Simulation summary

- magnesium indium selenide (MgIn2Se4) (R-3m, No. 166): r2SCAN+rVV10 energy above hull 0.0 meV/atom, cohesive energy 3.47 eV/atom, density 4.98 g/cm³
- magnesium imide (MgNH) (P6/m, No. 175): r2SCAN meta-GGA energy above hull 6 meV/atom, cohesive energy 3.69 eV/atom, density 1.84 g/cm³
- Sr3CoO5 (I4/mcm, No. 140): r2SCAN+U energy above hull 19 meV/atom, density 5.06 g/cm³
- olivine-type sodium tetrachlorozincate: r2SCAN meta-GGA energy above hull 0.0 meV/atom, cohesive energy 3.07 eV/atom, density 2.40 g/cm³
- MgAlF5·2H2O (Imma): r2SCAN meta-GGA energy above hull 0.0 meV/atom, cohesive energy 4.47 eV/atom, density 2.54 g/cm³
- YCu2O4 (I4_1/a, No. 88): r2SCAN meta-GGA energy above hull 0.0 meV/atom, cohesive energy 5.23 eV/atom, density 6.12 g/cm³
- K2NiF4-type potassium tetrafluorozincate: r2SCAN meta-GGA energy above hull 0.0 meV/atom, cohesive energy 3.83 eV/atom, density 3.41 g/cm³
- ordered Mg0.5Cd0.5O (Cm, No. 8): r2SCAN meta-GGA energy above hull 121 meV/atom, cohesive energy 4.11 eV/atom, density 5.06 g/cm³